First-principles data

* Ac2Ag5Zn5 in Pmmm: DFT-r2SCAN net spin moment 0.0 μ_B/atom